With HSE12s+SOC, we obtain for Al8 Y1 Zr3 [P3m1] a N(E) within ~0.4 eV of E_F of 0.328 states/eV per atom.

With DFT-PBEsol, we obtain for Ge3 Hf2 Mn3 Sc1 [Amm2] a N(E) within ~0.4 eV of E_F of 0.760 states/eV per atom, a spin polarization near the Fermi level of -21.36 %, a Voigt–Reuss–Hill shear modulus of 78.61 GPa, a Young's modulus (Voigt–Reuss–Hill average) of 191.8 GPa, a maximum zone-centre vibrational frequency of the computational cell of 300.7 1/cm and a largest single-site spin moment (m_max) of 2.318 Bohr magnetons.

With SOGGA, we obtain for In2 N2 P3 Sc3 [C2/m] a N(E) within ~0.4 eV of E_F of 0.163 states/eV per atom.

With DFT-PBEsol, we obtain for Ga [R-3m] a N(E) within ~0.4 eV of E_F of 0.279 states/eV per atom.

With DFT-r2SCAN, we obtain for La4 O1 Se1 [Cm] a N(E) within ~0.4 eV of E_F of 1.063 states/eV per atom and an enthalpy of mixing ΔH_mix from the P63mc end members La₂O and La₂Se of 55.86 meV per atom.

Calculations on O4 Sn1 V1 [I4₁md] with vdW-DF-cx yield a N(E) within ~0.4 eV of E_F of 0.339 states/eV per atom, a spin polarization near the Fermi level of 96.14 % and a largest single-site spin moment (m_max) of 0.966 Bohr magnetons.

With vdW-DF-C09, we obtain for As4 B3 In4 Sb3 [R3m] a N(E) within ~0.4 eV of E_F of 0.301 states/eV per atom.

Calculations on Cu1 Mn2 Pd3 [P4/mmm] with DFT (LDA) yield a N(E) within ~0.4 eV of E_F of 0.521 states/eV per atom and a largest single-site spin moment (m_max) of 3.427 Bohr magnetons.